At the HSE06 hybrid DFT level, Si on Al's site next to a vacancy of N in wurtzite AlN in P63mc (charge -1, spin 1/2, about Cs symmetry, nucleus: N with 4 Al at 1.88 to 2.00 Å, 2.0 Å from the atom with the most spin, mean of 2 alike) shows a principal component of A(¹⁴N) with the smallest absolute value of 16.7 MHz, a principal component of A(¹⁴N) with the second-largest magnitude of 16.8 MHz, a largest-magnitude principal value of the ¹⁴N hyperfine tensor of 20.9 MHz and a core spin-polarisation contribution to the ¹⁴N Fermi contact term of -0.94 MHz.